## WZ aluminium arsenide
PBE+D3 results
computed lowest direct bandgap: 1.741 eV
observed: AlAs (zincblende, F-43m): smallest direct gap 3.03 eV (300 K, excitonic gap, high impurity content, photoluminescence)

## Cu3TaAs2I2 (space group Cmm2), +1.5% biaxial strain in the (010) plane
WC results
computed lowest direct bandgap: 0.840 eV

## rock-salt indium mononitride (space group No. 225)
LDA results
computed lowest direct bandgap: 1.250 eV
observed: InN (wurtzite, P63mc): band gap 0.7 eV (298 K, approximate)

## 4H-germanium (space group No. 194), -1.2% biaxial strain in the (0001) plane
HSE06 results
computed lowest direct bandgap: 0.441 eV